HSE06 on r2SCAN geometries run on non-crystalline InGaZnO₄ formed by cooling at 270 kelvin per picosecond, Ga atom (bonded to 4 O; to 5 O without the defect; 3.24 Å from the defect) at an O vacancy (charge 0; the missing O was bonded to 1 In, 1 Ga and 1 Zn; nearest metals Zn at 1.3 Å, Ga at 2.0 Å, In at 2.4 Å, Ga at 3.2 Å and Ga at 3.5 Å) (remark: such values missed their lab check; a learned potential made the glass) finished: quadrupole coupling C_Q of ⁷¹Ga = 17.2 MHz
r2SCAN run on amorphous Ga2O3, Ga atom (bonded to 6 O; 3.57 Å from the defect) at interstitial H (charge -1; as a hydroxyl; nearest metals Ga at 2.5 Å, Ga at 2.5 Å, Ga at 2.6 Å, Ga at 2.7 Å and Ga at 2.7 Å) (remark: such values missed their lab check; a learned potential made the glass; metals trap two of the electrons, and in HSE06 such forms are almost never as stable as charge +1; includes a lasting rearrangement of the glass) finished: quadrupole coupling C_Q of ⁷¹Ga = -7.3 MHz, field-gradient asymmetry η = 0.78